First-principles data

GLLB-SC run on Ca3PSb [No. 59] finished: conduction-band effective mass = 0.46 mₑ